Calculated properties

We ran PBEsol on BaPbS2 [R-3m, rhombohedral] (-1% uniaxial strain along [11-20]) (remark: doubtful) and found that its hole mass (harmonic mean over directions) is 0.357 m_e.
We ran PBE+D4 on wurtzite gallium phosphide (-1.5% biaxial strain in the (0001) plane) and found that its hole mass (harmonic mean over directions) is 0.275 m_e, its energy relative to the unstrained cell is 6.174 meV/atom and its mean in-plane stress, positive in tension is -3.219 GPa. As measured, unstrained GaP (F-43m) has a hole mass of 0.67 m_e (300 K).
We ran PBEsol on Cd4SeTe5Zn2 [Pmm2, orthorhombic] and found that its hole mass (harmonic mean over directions) is 0.145 m_e, its shear modulus (Hill average) is 16.94 GPa, its Young's modulus (Hill average) is 45.27 GPa, its Poisson's ratio (Hill average) is 0.336 and its longitudinal speed of sound in a polycrystal is 3.444 km/s.
When TiSiO4 [F-43m] is calculated with PBE+U (remark: doubtful), the hole mass (harmonic mean over directions) is 1.700 m_e.
When Pb3STe5Zn3 [P3m1, trigonal] is calculated with PBEsol+D3(BJ) (remark: doubtful), the hole mass (harmonic mean over directions) is 0.429 m_e.
When gamma-copper(I) chloride is calculated with PBEsol+D3(BJ), the hole mass (harmonic mean over directions) is 0.687 m_e. Experiment gives it a hole mass of 2 m_e.
We ran r²SCAN on CdHgMgSe3 [P3m1, trigonal] and found that its hole mass (harmonic mean over directions) is 0.198 m_e, its shear modulus (Hill average) is 15.30 GPa, its Young's modulus (Hill average) is 41.66 GPa, its elastic constant C11 is 76.27 GPa and its elastic constant C12 is 40.34 GPa.
When F6Pb2Zn [Immm, orthorhombic] is calculated with GLLB-SC (remark: doubtful), the hole mass (harmonic mean over directions) is 3.306 m_e.
When Bi2GeSb2Te7 [P-3m1, trigonal] is calculated with rev-vdW-DF2 (remark: doubtful: the gap is so narrow that the bands may be inverted), the hole mass (harmonic mean over directions) is 0.058 m_e.
When BiCs [P2_1/c, monoclinic] is calculated with PBE, the hole mass (harmonic mean over directions) is 0.525 m_e.
When ordered Cd0.5Hg0.5Br2 [P-4m2, tetragonal] is calculated with PBE+D3, the hole mass (harmonic mean over directions) is 0.832 m_e, the shear modulus (Hill average) is 3.71 GPa, the Young's modulus (Hill average) is 10.29 GPa, the elastic constant C11 is 33.17 GPa and the elastic constant C12 is 5.31 GPa.
When ordered Cs0.5Rb0.5GeBr3 [Pm, monoclinic] is calculated with LDA (remark: doubtful), the hole mass (harmonic mean over directions) is 1.098 m_e.